Crystal; Space group; System; Functional; Remark; Result
bilayer of α-In2Se3 (fourfold side down) in AbBcA BcCaB stacking; -; registry given bottom first, anions in caps; r2SCAN+rVV10; "not checked against measurements; rough, as the gap is nearly or fully closed; a layer's own planes slip at some shifts, so it may keep its form only by symmetry"; "VBM with respect to the top-side vacuum level (at 0.30 of the way from Γ to M) -6.704 eV; proportion of the valence-band-edge state localised in layer 1 from the bottom 0.00 %; proportion of the valence-band-edge state localised in layer 2 from the bottom 100 %; CBM energy at the Γ point referenced to the top-surface vacuum level -6.635 eV; proportion of the conduction-band-edge state localised in layer 1 from the bottom 92 %; proportion of the conduction-band-edge state localised in layer 2 from the bottom 8 %"
amorphous oxide with a metal composition of In:Ga:Zn = 2:1:1; -; "Ga atom (neighbours O at 1.78, 1.84 and 1.89 Å; H at 1.71 Å; nearest metal Zn at 2.98 Å; 1.71 Å from the defect) at an O vacancy holding one H (charge -1; as H on metal; the missing O was bonded to 1 In and 2 Ga; nearest metals Ga at 1.9 Å, In at 2.0 Å, Ga at 2.7 Å, Zn at 3.1 Å and Zn at 3.3 Å)"; HSE06 ΔSCF on r2SCAN geometries; "not checked against measurements; a learned potential made the glass; it may ionize in a larger cell; metals trap two of the electrons, and in HSE06 such forms are almost never as stable as charge +1; without the cell's charged background, about 0.2 eV higher per unit of positive charge"; Ga 2p chemical shift in binding energy, referenced to the average of all Ga sites in the defect-free film 0.24 eV
Si dangling bond (backed by two Si and one O) with added F near the interface of La-doped HfO2/SiO2 on Si(001); -; at a depth of 0.5 Å in Si, measured from interface 1 between its upper (001) face and SiO₂; DFT-HSE06; "one site in one model; shallow levels aren't counted; a lower structure may be missing"; charge state stable for all Fermi levels in the Si band gap 0.00 e
aqueous-phase Ge–H hydrolysis of GeH₃-H by H2O; -; microsolvated by 3 additional waters, in pure water, direct adduct-free channel; r2SCAN-D4/SMD//B3LYP-D4; "this method missed its lab check; the change with temperature is unreliable; ωB97M-V's barriers for Ge and SiGe are far above those from measured etch rates"; "decadic logarithm of the Eyring–Polanyi rate per bond in s⁻¹ at 80 °C in neat water -12.8; decadic logarithm of the Eyring–Polanyi rate per bond in s⁻¹ at 160 °C in neat water -9.3"
amorphous InGaO_x (In/Ga = 1/1); -; "O atom (bonded to 3 In and 1 Ga; 3.37 Å from the defect) at interstitial H (charge +1; as a hydroxyl; nearest metals Ga at 2.4 Å, In at 2.7 Å, Ga at 2.8 Å, In at 2.9 Å and In at 3.1 Å)"; HSE06 on r2SCAN geometries; "such values missed their lab check; a learned potential made the glass; includes a lasting rearrangement of the glass"; oxygen-17 quadrupolar coupling C_Q 1.78 MHz
gas-phase ligand exchange between TiF₄ and SiCl₄ to form TiClF₃ and SiCl₃F; -; -; r2SCAN-D4//ωB97X-D3(BJ); not checked against measurements; heat of reaction ΔH at 298 K -26.9 kJ/mol
non-crystalline Si₃N₄ with 4.3 surface NH₂ and 4.3 surface NH per square nanometer; -; reaction NH2* + OctPO3H2 → C8H18O3P* + NH3 (OctPO3H2 = octylphosphonic acid), slab cell with a surface area of 2.33 nm²; rev-vdW-DF2//r2SCAN+rVV10; "r2SCAN+rVV10 missed its lab check on barriers; its edge-sharing tetrahedra may be unusually reactive; one patch of a glass that a learned potential made; the slab has a lower form"; "activation barrier from the adsorbed state 0.60 eV; transition-state level, with the zero of energy at the separated reactants -1.13 eV"
the reaction AlF2I* → AlF2* + I* on Al/Ni-terminated NiAl(110); -; -; r2SCAN+rVV10//rev-vdW-DF2; the same calculation in rev-vdW-DF2 missed its lab check; transition-state energy relative to the gas-phase reactant -2.23 eV
initial complex of YCl₃ with Al(CH₃)₃ on the gas-phase ligand-exchange pathway to Y(CH₃)Cl₂ + Al(CH₃)₂Cl; -; total electron spin 0; r2SCAN-D4//ωB97X-D3(BJ); not checked against measurements; enthalpy at 298 K with respect to the infinitely separated reactants -78.9 kJ/mol
interstitial Mg in amorphous Ti₃₇Al₂₇C₃₆; -; inserted into the largest voids, then relaxed, average over sites; RPBE on r2SCAN geometries; "not checked against measurements; a learned potential made the glass"; insertion energy relative to bulk Mg 0.71 eV
gaseous ZrClBr; -; name: bromochlorozirconium; ωB97M-V without VV10//ωB97X-D3(BJ); not checked against measurements; orientationally averaged static electronic polarizability 14.8 Å^3
α-Al₂O₃; R3̄c; Ruᵢ center, N↑ − N↓ equivalent to 1 μB at q = +3 and 0 μB at q = +2, higher-lying local minimum at q = +3; DFT-HSE06; -; "trap level Et − Ev (3+/2+) 1.74 eV; trap depth Ec − Et (3+/2+) 6.37 eV"
gaseous SiCl(OMe)3; -; name: chlorotrimethoxysilane; B2GP-PLYP-D3(BJ)//ωB97X-D3(BJ); not checked against measurements; "vertical ionisation energy (VIE) 10.77 eV; adiabatic IP 10.05 eV"
GaAs(100)-(2×2), ending in As dimers with one H each; -; "surface As atom (bonded to H, As and 2 Ga; 0.4 Å below the surface's top heavy atom; one of 4 alike)"; PBEsol ΔSCF on r2SCAN+rVV10 geometries; its lab check passed, but had no case like this; As 3d5/2 chemical shift referenced to the substrate's own As 3d5/2 line 0.69 eV
SiHI3 adsorbed on Si-terminated TaSi2(10-12); -; -; optB88-vdW//rev-vdW-DF2; the same calculation in rev-vdW-DF2 missed its lab check on binding energies; "harmonic ΔG_ads at 200 °C, 10 Pa 0.55 eV; harmonic ΔG_ads at 300 °C, 10 Pa 0.81 eV; harmonic ΔG_ads at 400 °C, 10 Pa 1.08 eV"
Si; Fd3̄m; Sb substituting for Si at the Lomer dislocation, Burgers vector 1/2⟨110⟩, line along ⟨110⟩, glide plane (001), core structure: 5/7 ring, one defect per 15.4 Å of line; dielectric-dependent r2SCAN hybrid on r2SCAN geometries; "the same calculation in r2SCAN missed its lab check; the crystal between the cell's cores is strongly sheared"; defect–dislocation binding energy for q = +1, positive for attraction 0.59 eV